Ba4Ti3Se10 in I4/mmm, no. 139 / r2SCAN meta-GGA / ΔEf -1.78 eV/atom
Zn2Pb3S3Se2 in R-3m, no. 166 / AM05 (remark: doubtful: it includes the strain energy of another functional's geometry) / ΔEf -0.48 eV/atom